Crystal, Space group, Case, Theory, Remark, Result
amorphous Al2O3 on amorphous InGaZnO4, -, added F atom (bonded to 1 Al at 1.73 Å and 1 In at 2.30 Å with an angle of 117°; 2.3 Å into the amorphous Al2O3 from the interface) at an O vacancy with added F (charge +1; 2.3 Å into the amorphous Al2O3 from the interface) in a stack, r2SCAN ΔSCF on HSE06 geometries, atoms' shifts narrowly missed their lab check; one small model of the interface, "EB(F 1s) with respect to the VBM of a-InGaZnO4, calibrated with a single experimental peak 684.16 eV"
the gas-phase dissociative electron attachment e⁻ + SiH2Cl2 → SiHCl2⁻ + H, -, -, r2SCAN-D4//ωB97X-D3(BJ), not checked against measurements, thermochemical threshold Eth(0 K) 1.54 eV
polar Pca2₁ Hf0.5Zr0.5O2 containing Sc on 6.25% of cation sites together with compensating O-site vacancies on 1.56% of O sites, -, "εxx = εyy = 0% referred to the polar phase's (111) plane, this phase's own lowest-energy orientation, one SQS realization, Hf15Zr15Sc2O63", r2SCAN, not checked against measurements, ΔE relative to the polar Pca2_1 film -0.1 meV per formula unit
4H-SiC(11-20) slab with H atoms on the remaining surface sites, -, "band of the Si-H stretch of SiH3 bonded to C (mixed with the Si-H stretch of SiH bonded to three C; the lower in wavenumber of 2 such; 2 modes per cell) at the reacting site after the step SiH4(g) → SiH3* + H* (at two bonded surface atoms (bare Si and bare C)), cell covering 1.1 square nanometres", r2SCAN+rVV10, the product may have lower forms, harmonic frequency ω of the band's lowest-frequency mode 2184 cm-1; harmonic wave number of the uppermost mode in the band 2194 cm-1
PbS, Fm-3m, "cleavage on the (110) plane, cut between atomic planes 2.11 Å apart, with Pb and S outermost on both sides", PBEsol on rescaled r2SCAN geometries, not checked against measurements, "unrelaxed work of separation (both surfaces combined) 1.264 J/m²; critical stress σc for rigid cleavage, estimated at the r²SCAN peak-stress opening 7.99 GPa"
MoOF4···SiCl(OSiH3)3 reactant complex on the gas-phase pathway to MoOClF3 + SiF(OSiH3)3, -, singlet; second reactant: a molecular model of a chloride; surface modeled: silica, PBE0-D3(BJ)//ωB97X-D3(BJ), not checked against measurements, relative enthalpy at 298 K (vs. separated reactants) -45.0 kJ/mol
O vacancy holding one H in amorphous In-Ga oxide (In:Ga = 1:1), -, "charge state +1, H bonded to Ga (1.65 Å) and In (1.89 Å), closest O 2.80 Å away from H", r2SCAN, a learned potential made the glass; this method's wavenumbers just missed their lab check, wavenumber of the stiffest harmonic H mode 1778 cm-1; QB(H) -0.45 e
gas-phase dissociative ionization e⁻ + Ta(NEt)H3 → Ta(NEt)H2 + H⁺ + 2 e⁻, -, -, PBE0-D3(BJ)//ωB97X-D3(BJ), not checked against measurements, thermochemical threshold Eth(0 K) 16.93 eV